| formula | symmetry | case | theory | remark | result |
|---|---|---|---|---|---|
| VMn3Ge2C2 | P3m1 | - | PBEsol | - | volume per atom 10.9 A^3/atom |
| ZrCu2Ga | Fm-3m | -2.25% uniaxial strain along [111], other dimensions held | SevenNet-0 (machine-learned potential) | without LO-TO splitting | ω_max(Γ) 187 cm^-1 |
| Y6ZnHg3In2 | I4mm | - | r²SCAN | - | calculated energy gap 0.00 eV |
| Ga5P3AsSb | R3m | - | r²SCAN | doubtful: the gap is so narrow that the bands may be inverted | electron effective mass m* 0.17 mₑ |